{"formula": "Bi1 Ge2 S8 Sb3", "sg": "No. 8", "xc": "rev-vdW-DF2", "mean first-shell distance ⟨R⟩ for the S site [angstrom]": 2.810}